{"formula": "SnAu₄Ca", "sg": "F4̄3m", "xc": "PET-OMat-S (machine-learned potential)", "ΔE_f [eV/atom]": -0.43}